Calculated properties

Task: estimate the DFT (r2SCAN) result for tetragonal K₂ZnPdF₆ in No. 123.
Answer: heat of formation -2.47 eV/atom

Task: estimate the r2SCANh result for orthorhombic RbLuW₂O₈ in No. 60.
Answer: heat of formation -2.71 eV/atom

Q: What does DFT (r2SCAN) give for Cs3LiS2 in P21/m?
A: The heat of formation is -1.27 eV/atom.

Q: What does r2SCAN+rVV10 give for trigonal Cd₃AsAt₃ in No. 156?
A: The heat of formation is -0.36 eV/atom.

Q: What does DFT (PBE) give for TmNi2Sn in Fm-3m?
A: The heat of formation is -0.50 eV/atom.

Task: estimate the DFT (PBE) result for hexagonal Y₃Mg₄Al₂ in No. 189.
Answer: heat of formation -0.25 eV/atom

Q: What does r2SCAN+rVV10 give for hexagonal Zr₂Ti₃SiSb₃ in No. 193?
A: The heat of formation is -0.70 eV/atom.

Q: What does DFT (r2SCAN) give for Sr3CrIr2O9 in P4/mmm?
A: The heat of formation is -2.05 eV/atom.

Q: What does r2SCAN+U give for rhombohedral NiCoAl₂O₆ in No. 146?
A: The heat of formation is -2.18 eV/atom.

Task: estimate the DFT (r2SCAN) result for KPdCrF6 in F-43m.
Answer: heat of formation -2.54 eV/atom

Task: estimate the DFT (r2SCAN) result for Rb2Cu2ZrS4 in C2/m.
Answer: heat of formation -1.28 eV/atom

Task: estimate the r2SCAN+rVV10 result for tetragonal Cu₂GaSe₂I in No. 119.
Answer: heat of formation -0.42 eV/atom